Q: What does ωB97X-D3(BJ) give for gaseous SnCl2(OMe2) (name: dichloro(dimethyl ether)tin)?
A: The zero-point energy is 2.305 eV.

Q: What does ωB97X-D3(BJ) give for gaseous MoEtCl4⁻ (triplet, anion of: tetrachloro(ethyl)molybdenum)?
A: The zero-point energy is 1.909 eV.

Task: estimate the ωB97X-D3(BJ) result for gaseous HCOF⁻ (doublet, anion of: formyl fluoride) (remark: the ion is at best metastable).
Answer: zero-point energy 0.474 eV

Task: estimate the ωB97X-D3(BJ) result for gaseous WF3Cl2⁻ (triplet, anion of: dichlorotrifluorotungsten).
Answer: zero-point energy 0.229 eV, ω<sub>min</sub> (harmonic) 100 cm^-1 and highest vibrational frequency in the harmonic approximation 658 cm^-1

Q: What does ωB97X-D3(BJ) give for gaseous BMe2(SiCl3) (name: dimethyl(trichlorosilyl)borane)?
A: The zero-point energy is 2.268 eV.

Q: What does ωB97X-D3(BJ) give for gaseous POCl3⁻ (doublet, anion of: phosphoryl chloride)?
A: The zero-point energy is 0.203 eV, the ω<sub>min</sub> (harmonic) is 83 cm^-1 and the highest vibrational frequency in the harmonic approximation is 1270 cm^-1.

Q: What does ωB97X-D3(BJ) give for gaseous MoOCl(NH2) (name: amidochlorooxomolybdenum) (remark: a ground state's spin is unsure)?
A: The zero-point energy is 0.786 eV, the ω<sub>min</sub> (harmonic) is 97 cm^-1 and the highest vibrational frequency in the harmonic approximation is 3667 cm^-1.

Task: estimate the ωB97X-D3(BJ) result for gaseous TaF5(CO) (name: carbonylpentafluorotantalum).
Answer: zero-point energy 0.507 eV, ω<sub>min</sub> (harmonic) 74 cm^-1 and highest vibrational frequency in the harmonic approximation 2327 cm^-1